First-principles data

Cs2ThI4Br2 [I4/mmm] was studied in DFT (r2SCAN), where its theoretical bandgap equals 3.58 eV.
The (110) surface of TiTaMn [I4mm] (10.7 Å film) was studied in DFT (PBEsol), where its theoretical bandgap equals 0.00 eV.